First-principles data

PBEsol run on ScAuAg (I4mm) finished: softest optical mode frequency at q = 0 (negative if unstable) = 114.9 cm⁻¹
PET-OMAD-S (machine-learned potential) run on Cu1 La1 Se2 (C2/m, no. 12) finished: bulk modulus B = 46 GPa
r²SCAN+D3(BJ)-ATM run on CsAt (Pm-3m) finished: maximum zone-centre vibrational frequency of the computational cell = 60.89 cm⁻¹
SevenNet-l3i5 (machine-learned potential) run on CrB-type YGe (remark: without LO-TO splitting) finished: highest phonon wavenumber at q = 0 (without LO–TO splitting) = 196 cm⁻¹
r²SCAN+SOC run on Zr4TiCu (P4/mmm) finished: formation energy = -0.01 eV per atom
WC run on Mn2Sb (dimanganese antimonide) (P4/nmm, no. 129) (remark: not the ground state) finished: theoretical electronic band gap = 0.00 eV
PET-OMat-S (machine-learned potential) run on In3 La1 Lu2 (P4/mmm, no. 123) finished: softest optical mode frequency at q = 0 (negative if unstable) = 56.46 cm⁻¹
PBEsol run on Al1 B1 In1 P3 (P3m1, no. 156) finished: arithmetic mean of the Voigt and Reuss shear moduli = 43.91 GPa, E_Hill = 112.8 GPa, elastic stiffness constant C11 = 133.6 GPa, elastic stiffness constant C12 = 51.96 GPa, elastic stiffness constant C13 = 52.48 GPa, elastic stiffness constant C33 = 223.9 GPa